Computed values

SiO$_{2}$ (P1, #1), substitutional antimony on the silicon site (SbSi) (site 1 of 4), site fraction 1/16 by LDA (remark: doubtful: it includes the strain energy of another functional's geometry) => substitution energy E$_{sub}$ 6.73 eV
Rb2MgZn2Se4 (C2/m) by r2SCAN+rVV10 => CBM effective mass 0.22 m₀